According to r²SCAN+rVV10, monoclinic rubidium sodium neptunium selenide (Rb3NaNp2Se6) (C2/m, no. 12) has a net magnetic moment μ of 0.0 μ_B/atom.

At the r2SCAN level, tetragonal Sr4Mg3Ga intermetallic (P4/mmm, no. 123) shows a λ_dip (reflectance) of 660 nm and a minimum reflectance of the dip of 55 %.